Crystal, Functional, Remark, Barrier height from the separately adsorbed reactants [eV]
Al(CH3)3(a) + MoO2I2(a) → Al(CH3)3I(a) + MoO2I(a) on a Mo(110) surface, rev-vdW-DF2, "this method missed its lab check; close to its periodic image, so may depend on the cell's size; only an estimate, as no saddle converged", 1.27
the reaction RuCl4* + Si* → RuCl3* + SiCl* on Ru(0001), RPBE//rev-vdW-DF2, "close to its periodic image, so may depend on the cell's size", 0.94